DFT results

- amorphous indium gallium zinc oxide with an atomic ratio of In:Ga:Zn = 2:1:3, O atom (bonded to 1 In and 3 Zn; 3.89 Å from the defect) at an O vacancy (charge 0; the missing O was bonded to 1 In, 1 Ga and 1 Zn; nearest metals Ga at 1.7 Å, Zn at 1.7 Å, In at 2.2 Å, In at 3.0 Å and Zn at 3.3 Å): HSE06 on r²SCAN geometries (remark: such values missed their lab check; a learned potential made the glass) ¹⁷O NMR quadrupolar coupling parameter C_Q -2.90 MHz
- non-crystalline Ga-Zn oxide of metal composition Ga:Zn = 2:1, O atom (bonded to 3 Ga; 3.88 Å from the defect) at interstitial H (charge +1; as a hydroxyl; nearest metals Ga at 2.5 Å, Zn at 2.6 Å, Ga at 3.2 Å, Zn at 3.3 Å and Ga at 3.3 Å): LAK on r²SCAN geometries (remark: such values missed their lab check; a learned potential made the glass; includes a lasting rearrangement of the glass) ¹⁷O NMR quadrupolar coupling parameter C_Q 5.51 MHz
- non-crystalline In-Ga oxide of metal composition In:Ga = 1:1, O atom (bonded to 3 Ga; 3.24 Å from the defect) at an O vacancy with one H 3.2 Å away (charge -1; as H on metal; the missing O was bonded to 3 In and 1 Ga; the metals nearest to the vacant site are Ga at 1.7 Å, In at 1.8 Å, In at 2.5 Å, Ga at 3.6 Å and Ga at 3.7 Å): DFT (r2SCAN) (remark: such values missed their lab check; a learned potential made the glass; metals trap two of the electrons, and in HSE06 such forms are almost never as stable as charge +1) ¹⁷O NMR quadrupolar coupling parameter C_Q 5.00 MHz, electric-field-gradient (EFG) asymmetry η 0.49
- amorphous In-Ga-Zn oxide (In:Ga:Zn = 1:4:1), O atom (bonded to 1 In and 2 Ga; 2.39 Å from the defect) at an O vacancy holding one H (charge -1; as H on metal; the missing O was bonded to 2 Ga and 1 Zn; nearest metals Ga at 1.3 Å, Ga at 1.7 Å, Zn at 2.1 Å, Ga at 3.0 Å and Ga at 3.5 Å): LAK on r²SCAN geometries (remark: such values missed their lab check; a learned potential made the glass; metals trap two of the electrons, and in HSE06 such forms are almost never as stable as charge +1) ¹⁷O NMR quadrupolar coupling parameter C_Q 5.51 MHz
- amorphous In-Ga-Zn oxide (In:Ga:Zn = 1:2:1), O atom (bonded to 1 In and 2 Ga; 2.95 Å from the defect) at an O vacancy (charge +2; the missing O was bonded to 2 Ga and 1 Zn; nearest metals Ga at 2.5 Å, Zn at 2.7 Å, Ga at 2.7 Å, Ga at 2.9 Å and Ga at 3.1 Å): HSE06 on r²SCAN geometries (remark: such values missed their lab check; a learned potential made the glass) ¹⁷O NMR quadrupolar coupling parameter C_Q 4.89 MHz
- amorphous indium gallium zinc oxide with an atomic ratio of In:Ga:Zn = 3:2:1, O atom (of a hydroxyl; neighbours Ga at 1.82 Å (which has 4 O), In at 2.20 Å (4 O); H at 0.979 Å; 0.98 Å from the defect) at interstitial H (charge -1; as a hydroxyl; nearest metals Ga at 2.4 Å, In at 2.8 Å, In at 3.0 Å, In at 3.2 Å and Ga at 3.2 Å): HSE06 on r²SCAN geometries (remark: such values missed their lab check; a learned potential made the glass; it may ionize in a larger cell; metals trap two of the electrons, and in HSE06 such forms are almost never as stable as charge +1; includes a lasting rearrangement of the glass; the sign means little, as η is near 1) ¹⁷O NMR quadrupolar coupling parameter C_Q 7.03 MHz, electric-field-gradient (EFG) asymmetry η 0.95
- amorphous In-Ga oxide (In:Ga = 1:5), O atom (neighbours Ga at 1.84 Å (which has 4 O), Ga at 1.89 Å (3 O), In at 2.48 Å (6 O); 2.78 Å from the defect) at interstitial H (charge -1; as H on metal; nearest metals Ga at 1.6 Å, Ga at 2.9 Å, In at 3.4 Å, In at 3.4 Å and Ga at 3.5 Å): LAK on r²SCAN geometries (remark: such values missed their lab check; a learned potential made the glass; usually not the lowest form at this charge) ¹⁷O NMR quadrupolar coupling parameter C_Q 4.87 MHz, electric-field-gradient (EFG) asymmetry η 0.35
- non-crystalline In-Ga oxide of metal composition In:Ga = 1:2, O atom (bonded to 2 In and 2 Ga; to 1 In and 2 Ga without the defect; 3.43 Å from the defect) at interstitial H (charge -1; as H on metal; nearest metals Ga at 1.6 Å, In at 2.1 Å, Ga at 2.8 Å, Ga at 2.8 Å and Ga at 2.8 Å): DFT (r2SCAN) (remark: such values missed their lab check; a learned potential made the glass; usually not the lowest form at this charge) ¹⁷O NMR quadrupolar coupling parameter C_Q 4.30 MHz, electric-field-gradient (EFG) asymmetry η 0.66
- non-crystalline In-Ga oxide of metal composition In:Ga = 3:1, O atom (bonded to 2 In and 1 Ga; 3.26 Å from the defect) at interstitial H (charge +1; as a hydroxyl; nearest metals In at 2.5 Å, In at 2.7 Å, In at 2.9 Å, In at 3.2 Å and In at 3.3 Å): HSE06 on r²SCAN geometries (remark: such values missed their lab check; a learned potential made the glass) ¹⁷O NMR quadrupolar coupling parameter C_Q 4.68 MHz
- amorphous indium gallium zinc oxide with an atomic ratio of In:Ga:Zn = 3:1:1, O atom (of a hydroxyl; neighbours Ga at 1.96 Å (which has 6 O), In at 2.14 Å (5 O); H at 0.981 Å; 0.98 Å from the defect) at an O vacancy holding two H (charge +2; as one H on metal and a hydroxyl; the missing O was bonded to 2 In and 1 Ga; nearest metals Ga at 1.7 Å, In at 2.3 Å, In at 2.9 Å, In at 3.3 Å and Zn at 3.4 Å): LAK on r²SCAN geometries (remark: such values missed their lab check; a learned potential made the glass; includes a lasting rearrangement of the glass) ¹⁷O NMR quadrupolar coupling parameter C_Q 6.15 MHz, electric-field-gradient (EFG) asymmetry η 0.81
- amorphous indium gallium zinc oxide with an atomic ratio of In:Ga:Zn = 2:3:1, O atom (bonded to 2 In, 1 Ga and 1 Zn at 1.84 to 2.25 Å), no defects, quench #4: LAK on r²SCAN geometries (remark: such values missed their lab check; a learned potential made the glass) ¹⁷O NMR quadrupolar coupling parameter C_Q 1.68 MHz
- non-crystalline Ga-Zn oxide of metal composition Ga:Zn = 5:1, O atom (bonded to 2 Ga and 1 Zn at 1.82 to 1.99 Å), no defects, quench #5: LAK on r²SCAN geometries (remark: such values missed their lab check; a learned potential made the glass) ¹⁷O NMR quadrupolar coupling parameter C_Q 5.25 MHz
- amorphous indium gallium zinc oxide with an atomic ratio of In:Ga:Zn = 1:1:4, O atom (bonded to 2 In and 2 Zn; 3.09 Å from the defect) at interstitial H (charge -1; as H on metal; nearest metals Zn at 1.6 Å, Zn at 1.7 Å, In at 2.9 Å, In at 2.9 Å and Zn at 3.0 Å): LAK on r²SCAN geometries (remark: such values missed their lab check; a learned potential made the glass; usually not the lowest form at this charge) ¹⁷O NMR quadrupolar coupling parameter C_Q -2.46 MHz
- non-crystalline Ga-Zn oxide of metal composition Ga:Zn = 1:5, O atom (bonded to 1 Ga and 2 Zn; 2.51 Å from the defect) at an O vacancy (charge +2; the missing O was bonded to 1 Ga and 3 Zn; nearest metals Zn at 2.0 Å, Zn at 2.4 Å, Zn at 2.6 Å, Ga at 2.6 Å and Zn at 3.0 Å): LAK on r²SCAN geometries (remark: such values missed their lab check; a learned potential made the glass) ¹⁷O NMR quadrupolar coupling parameter C_Q 3.15 MHz
- Ga₂O₃ (amorphous), O atom (bonded to 3 Ga; 2.85 Å from the defect) at an O vacancy (charge 0; the missing O was bonded to 3 Ga; nearest metals Ga at 1.6 Å, Ga at 1.8 Å, Ga at 2.1 Å, Ga at 3.1 Å and Ga at 3.3 Å): DFT (r2SCAN) (remark: such values missed their lab check; a learned potential made the glass) ¹⁷O NMR quadrupolar coupling parameter C_Q 4.37 MHz, electric-field-gradient (EFG) asymmetry η 0.71
- amorphous indium gallium zinc oxide with an atomic ratio of In:Ga:Zn = 5:1:6, O atom (bonded to 1 In and 3 Zn at 1.96 to 2.15 Å), no defects, quench #6: LAK on r²SCAN geometries (remark: such values missed their lab check; a learned potential made the glass) ¹⁷O NMR quadrupolar coupling parameter C_Q -2.18 MHz
- amorphous indium gallium zinc oxide with an atomic ratio of In:Ga:Zn = 1:3:6, O atom (neighbours Ga at 1.77 Å (which has 4 O), Ga at 1.91 Å (4 O), Zn at 2.07 Å (4 O); 2.45 Å from the defect) at interstitial H (charge -1; as H on metal; nearest metals Zn at 1.7 Å, Ga at 1.7 Å, Zn at 2.5 Å, Zn at 2.9 Å and Zn at 3.1 Å): HSE06 on r²SCAN geometries (remark: such values missed their lab check; a learned potential made the glass; usually not the lowest form at this charge; the sign means little, as η is near 1) ¹⁷O NMR quadrupolar coupling parameter C_Q -4.44 MHz, electric-field-gradient (EFG) asymmetry η 0.94
- non-crystalline In-Ga oxide of metal composition In:Ga = 2:1, O atom (bonded to 3 In and 1 Ga; 2.89 Å from the defect) at an O vacancy (charge 0; the missing O was bonded to 2 In and 1 Ga; nearest metals Ga at 1.6 Å, In at 1.9 Å, In at 2.6 Å, Ga at 3.1 Å and In at 3.6 Å): HSE06 on r²SCAN geometries (remark: such values missed their lab check; a learned potential made the glass) ¹⁷O NMR quadrupolar coupling parameter C_Q -3.01 MHz
- non-crystalline In-Zn oxide of metal composition In:Zn = 5:1, O atom (bonded to 4 In; 3.53 Å from the defect) at an O vacancy (charge +2; the missing O was bonded to 3 In; nearest metals In at 2.5 Å, In at 2.6 Å, In at 2.6 Å, In at 3.4 Å and In at 3.4 Å): DFT (r2SCAN) (remark: such values missed their lab check; a learned potential made the glass; the sign means little, as η is near 1) ¹⁷O NMR quadrupolar coupling parameter C_Q 2.56 MHz, electric-field-gradient (EFG) asymmetry η 0.94
- In₂O₃ (amorphous), O atom (bonded to 4 In; 3.28 Å from the defect) at interstitial H (charge +1; as a hydroxyl; nearest metals In at 2.4 Å, In at 2.4 Å, In at 2.5 Å, In at 2.7 Å and In at 3.5 Å): LAK on r²SCAN geometries (remark: such values missed their lab check; a learned potential made the glass; the structure isn't a minimum in HSE06) ¹⁷O NMR quadrupolar coupling parameter C_Q 1.91 MHz
- amorphous indium gallium zinc oxide with an atomic ratio of In:Ga:Zn = 1:3:2, O atom (bonded to 2 Ga and 1 Zn; 2.73 Å from the defect) at interstitial H (charge +1; as a hydroxyl; nearest metals Zn at 2.5 Å, Zn at 2.5 Å, In at 2.6 Å, In at 2.7 Å and In at 2.8 Å): LAK on r²SCAN geometries (remark: such values missed their lab check; a learned potential made the glass) ¹⁷O NMR quadrupolar coupling parameter C_Q 4.98 MHz
- amorphous indium gallium zinc oxide with an atomic ratio of In:Ga:Zn = 1:1:2, O atom (bonded to 1 In, 1 Ga and 2 Zn; 3.94 Å from the defect) at interstitial H (charge -1; as a hydroxyl; nearest metals Zn at 2.5 Å, Zn at 2.6 Å, Ga at 2.7 Å, In at 2.9 Å and Zn at 3.0 Å): HSE06 on r²SCAN geometries (remark: such values missed their lab check; a learned potential made the glass; metals trap two of the electrons, and in HSE06 such forms are almost never as stable as charge +1; includes a lasting rearrangement of the glass) ¹⁷O NMR quadrupolar coupling parameter C_Q 3.29 MHz
- non-crystalline In-Zn oxide of metal composition In:Zn = 1:2, O atom (bonded to 2 In and 1 Zn at 1.97 to 2.12 Å), no defects, quench #7: LAK on r²SCAN geometries (remark: such values missed their lab check; a learned potential made the glass) ¹⁷O NMR quadrupolar coupling parameter C_Q 4.28 MHz
- non-crystalline In-Zn oxide of metal composition In:Zn = 1:3, O atom (bonded to 1 In and 3 Zn; 3.49 Å from the defect) at an O vacancy (charge 0; the missing O was bonded to 2 In and 1 Zn; nearest metals In at 2.0 Å, In at 2.1 Å, Zn at 2.6 Å, Zn at 2.8 Å and Zn at 3.4 Å): DFT (r2SCAN) (remark: such values missed their lab check; a learned potential made the glass; it may ionize in a larger cell; the sign means little, as η is near 1) ¹⁷O NMR quadrupolar coupling parameter C_Q 2.30 MHz, electric-field-gradient (EFG) asymmetry η 1
- amorphous indium gallium zinc oxide with an atomic ratio of In:Ga:Zn = 4:1:1, O atom (bonded to 2 In, 1 Ga and 1 Zn at 1.86 to 2.39 Å), no defects, quench #7: r²SCAN with semicore states (remark: such values missed their lab check; a learned potential made the glass) ¹⁷O NMR quadrupolar coupling parameter C_Q 3.52 MHz
- non-crystalline In-Zn oxide of metal composition In:Zn = 1:1, O atom (bonded to 3 In and 1 Zn; 3.05 Å from the defect) at an O vacancy holding one H (charge +1; as H on metal; the missing O was bonded to 3 In; nearest metals In at 1.9 Å, In at 2.3 Å, In at 2.6 Å, Zn at 3.3 Å and Zn at 3.3 Å): DFT (r2SCAN) (remark: such values missed their lab check; a learned potential made the glass; includes a lasting rearrangement of the glass) ¹⁷O NMR quadrupolar coupling parameter C_Q -2.43 MHz, electric-field-gradient (EFG) asymmetry η 0.50
- non-crystalline In-Zn oxide of metal composition In:Zn = 2:1, O atom (bonded to 2 In and 2 Zn; 3.77 Å from the defect) at an O vacancy (charge 0; the missing O was bonded to 4 In; nearest metals In at 1.4 Å, In at 2.0 Å, In at 2.4 Å, In at 2.8 Å and Zn at 3.7 Å): LAK on r²SCAN geometries (remark: such values missed their lab check; a learned potential made the glass) ¹⁷O NMR quadrupolar coupling parameter C_Q -1.81 MHz